scandium hafnium silicide (ScHf3Si4) (Pm), (001)-oriented surface, outermost layer a half-occupied layer of Sc, subsurface Hf
functional: r2SCAN
electron work function: 3.56 eV

uranium molybdenum carbide (UMoC2) (Pnma), (001)-oriented surface, outermost layer C, subsurface U
functional: r2SCAN
electron work function: 4.31 eV

CoPd2Pt intermetallic (P4mm), (100)-oriented surface, outermost layer CoPd, subsurface PdPt
functional: r2SCAN
electron work function: 4.46 eV

La3Pt4Ga2 intermetallic (C2/m), (001)-oriented surface, outermost layer Pt, subsurface Ga
functional: r2SCAN
electron work function: 3.15 eV

BaPt2S3 (P41212), (001) surface, ending in BaS2 (out of BaS3) over 2 Pt
functional: r2SCAN
electron work function: 3.46 eV

AgZnAl2 intermetallic (R-3m), (10-14)-oriented surface, outermost layer AgZnAl2, subsurface AgZnAl2
functional: r2SCAN
electron work function: 4.27 eV

cubic Laves phase ScAl2, (110)-oriented surface, outermost layer ScAl, subsurface Al
functional: r2SCAN
electron work function: 3.52 eV

Ti6InSn intermetallic (Amm2), (001)-oriented surface, outermost layer Sn, subsurface Ti
functional: r2SCAN
electron work function: 4.37 eV